Computed values

- IrPt₄NiSi₄ (space group Pm): r²SCAN+rVV10 mean density of states in a window of roughly ±0.4 eV centred on EF 0.387 states/eV per atom